DFT results

| compound | symmetry | system | theory | result |
|---|---|---|---|---|
| BaPtBi | P-6m2, No. 187 | wavelength: 633, thickness: 10 | DFT (PBEsol) | mean absorption of a small sphere in water from 700 to 1350 nm 3.7 μm² per μm³; mean ε2 of the transitions between bands from 800 to 2500 nm 13.8 |
| ThRu2Si2 | I4/mmm, No. 139 | - | r2SCAN meta-GGA | mean absorption of a small sphere in water from 700 to 1350 nm 7.4 μm² per μm³; mean absorption of a small sphere in water from 400 to 700 nm 13.4 μm² per μm³ |
| LiPd2Si | Fm-3m, No. 225 | - | r2SCAN meta-GGA | mean absorption of a small sphere in water from 700 to 1350 nm 2.1 μm² per μm³; mean absorption of a small sphere in water from 400 to 700 nm 39.9 μm² per μm³ |
| SrLu2Pd3 | P4/mmm, No. 123 | - | r2SCAN meta-GGA | mean absorption of a small sphere in water from 700 to 1350 nm 5.5 μm² per μm³; mean absorption of a small sphere in water from 400 to 700 nm 35.8 μm² per μm³ |
| CaLuNi | Cmcm | - | r2SCAN meta-GGA | mean absorption of a small sphere in water from 700 to 1350 nm 6.7 μm² per μm³; mean absorption of a small sphere in water from 400 to 700 nm 30.4 μm² per μm³ |
| NbMo2Al | P42/mmc | - | r2SCAN meta-GGA | mean absorption of a small sphere in water from 700 to 1350 nm 3.5 μm² per μm³; mean absorption of a small sphere in water from 400 to 700 nm 9.2 μm² per μm³ |
| antimony arsenide | Fm-3m, No. 225 | - | r2SCAN+rVV10 | mean absorption of a small sphere in water from 700 to 1350 nm 0.7 μm² per μm³; mean absorption of a small sphere in water from 400 to 700 nm 2.5 μm² per μm³ |
| SrRhSi | Pnma, No. 62 | - | r2SCAN meta-GGA | mean absorption of a small sphere in water from 700 to 1350 nm 6.6 μm² per μm³; mean absorption of a small sphere in water from 400 to 700 nm 22.5 μm² per μm³ |
| Ca3PdGa5 | P-62m, No. 189 | - | r2SCAN meta-GGA | mean absorption of a small sphere in water from 700 to 1350 nm 5.0 μm² per μm³; mean absorption of a small sphere in water from 400 to 700 nm 25.0 μm² per μm³ |
| Ru2RhPt4H | I4/mmm, No. 139 | - | r2SCAN meta-GGA | mean absorption of a small sphere in water from 700 to 1350 nm 1.7 μm² per μm³; mean absorption of a small sphere in water from 400 to 700 nm 9.1 μm² per μm³ |